Calculated properties

Within r2SCAN+rVV10, tetragonal Pb₄Se₅Tl(001) (space group I4/mmm) is found to have a work function of 4.71 eV.

The (112) surface of PtGa (space group P4/mmm) was studied in r2SCAN meta-GGA, where its work function equals 4.66 eV.

Within r2SCAN meta-GGA, tetragonal AsBaPbPd₂(114) (space group I4/mmm) is found to have a work function of 3.57 eV.

Within r2SCAN meta-GGA, orthorhombic LaP₂Pd₅(100) (space group Immm) is found to have a work function of 4.22 eV.

Within r2SCAN meta-GGA, cubic Os₂ScTa(110) (space group Fm-3m) is found to have a work function of 4.48 eV.

Within r2SCAN meta-GGA, hexagonal Ga₅Sr₃(0001) (space group P6₃/mmc) is found to have a work function of 2.68 eV.

The (010) surface of Nb5Ge4 (space group Pnma) was studied in r2SCAN meta-GGA, where its work function equals 4.72 eV.

Within r2SCAN meta-GGA, tetragonal FePt₂Ta(112) (space group I4/mmm) is found to have a work function of 5.01 eV.

monoclinic Mo₃Si₄Y₂(011) (space group P2₁/c) was studied in r2SCAN meta-GGA, where its work function equals 3.44 eV.

Within r2SCAN meta-GGA, tetragonal Mg₂MnPd₆(001) (space group P4₂/mnm) is found to have a work function of 4.34 eV.

tetragonal As₃SeZr₂(001) (space group P4/nmm) was studied in r2SCAN meta-GGA, where its work function equals 4.55 eV.

tetragonal GaHf₄P(211) (space group P4/mcc) was studied in r2SCAN+rVV10, where its work function equals 4.18 eV.

Within r2SCAN meta-GGA, the (151) surface of TaMoB (space group Cmcm) is found to have a work function of 3.93 eV.

tetragonal N₄Sc₄Zr(001) (space group I4/m) was studied in r2SCAN+rVV10, where its work function equals 2.71 eV.

Within r2SCAN meta-GGA, orthorhombic AlFe₅Pt₆(132) (space group Cmmm) is found to have a work function of 4.79 eV.

tetragonal Au₄HfPd₄(301) (space group I4/mmm) was studied in RPBE, where its work function equals 4.70 eV.

monoclinic PtTb₂Zn(100) (space group P2₁/m) was studied in r2SCAN meta-GGA, where its work function equals 3.50 eV.

Within r2SCAN meta-GGA, orthorhombic N₅ScTi₄(105) (space group Immm) is found to have a work function of 2.51 eV.

Within r2SCAN meta-GGA, tetragonal GaTa(100) (space group P4/mmm) is found to have a work function of 3.85 eV.

Within r2SCAN+rVV10, B33 NiZr(111) (nonmagnetic calculation) is found to have a work function of 3.94 eV.

Within r2SCAN meta-GGA, cubic Al₂Y(331) (space group Fd-3m) is found to have a work function of 3.43 eV.

Within r2SCAN meta-GGA, the (100) surface of LaPm2Si4 (space group Immm) is found to have a work function of 3.27 eV.

tetragonal MgNi₂Y₂(201) (space group P4/mbm) (nonmagnetic calculation) was studied in r2SCAN meta-GGA, where its work function equals 3.34 eV.

Within r2SCAN meta-GGA, the (001) surface of ScPd5Sb (space group P4/mmm) is found to have a work function of 4.93 eV.